Calculations on MoPd4Pt4 (space group I4/mmm) with r2SCAN yield a quadrupole coupling size (Pd) of 76.1 MHz and a highest NQR line (Pd) of 22.3 MHz.
With r2SCAN, we obtain for PrPdSi (space group P2_1/c) an electrons per atom (filled shells, Pr 5d) of 2.1, a band centre from the Fermi level (filled shells, Pr 5d) of -2.42 eV, an electrons per atom (filled shells, Pd 4d) of 9.2, a band centre from the Fermi level (filled shells, Pd 4d) of -3.62 eV, an electrons per atom (filled shells, Si 3p) of 3.0 and a band centre from the Fermi level (filled shells, Si 3p) of -2.70 eV.